First-principles data

CoNiCuSn2 [P3m1, no. 156], +2% (11-20) biaxial strain / r²SCAN / cell parameter a 4.221 Å / cell parameter along the c axis 5.251 Å / density 8.746 g/cm³ / mean NN distance 2.533 Å / minimum first-shell coordination distance d_min of Cu 2.616 Å / maximum distance from Cu to its first-shell neighbors 2.981 Å
MgAg2SiTe4 [I-4] / HSE06 / heat of formation -0.4 eV per atom
CoAlSi [F-43m, no. 216] / r²SCAN / electron-phonon coupling strength λ 0.737 / electronic mean free path ℓ at 300 K 4.577 nm
Ru2SiP [P4/mmm, no. 123] / PET-MAD-S 1.6 (machine-learned potential) (remark: without LO-TO splitting) / highest phonon wavenumber at q = 0 (without LO–TO splitting) 446 cm-1
TlGa4AlP6 [P3m1, no. 156] / HISS / cell volume per atom 21 Å³ per atom
Ag4Ta2AsPO12 [P1] / SevenNet-l3i5 (machine-learned potential) / Voigt–Reuss–Hill shear modulus 20.06 GPa / Young's modulus (Voigt–Reuss–Hill average) 53.68 GPa / Γ-point frequency of the computational cell's topmost phonon branch 986.0 cm-1 / ΔE_mix vs. P-1 Ag2TaAsO6 and P-1 Ag2TaPO6 2.942 meV/atom / Poisson's ratio (Voigt–Reuss–Hill average) 0.338 / polycrystalline longitudinal sound velocity 3.667 km s⁻¹
MgB2C2 [Pnnm, no. 58], at 10 gigapascals / LDA / theoretical electronic band gap 1.1 eV
PtAg [Pmmn] / r2SCAN+SOC / heat of formation 0.0 eV per atom